Simulation summary

At the r²SCAN level, Al3AcSrO7 [Cmm2] shows a mean Bader atomic volume of strontium of 17.0 Å³, a mean Bader atomic volume of aluminum of 3.5 Å³, a mean Bader atomic volume of actinium of 21.7 Å³ and a mean Bader atomic volume of oxygen of 16.9 Å³.

At the r²SCAN level, chromium monogermanide [Amm2] shows a mean Bader atomic volume of chromium of 11.5 Å³ and a mean Bader atomic volume of germanium of 20.9 Å³.

At the r²SCAN level, Co3La6Te [P2_1/m] shows a mean Bader atomic volume of lanthanum of 27.2 Å³, a mean Bader atomic volume of cobalt of 26.3 Å³ and a mean Bader atomic volume of tellurium of 42.7 Å³.

According to r2SCAN+rVV10, SnSr2GeSe4 [P2/m] has a mean Bader atomic volume of strontium of 19.3 Å³, a mean Bader atomic volume of tin of 23.6 Å³, a mean Bader atomic volume of germanium of 20.0 Å³ and a mean Bader atomic volume of selenium of 35.1 Å³.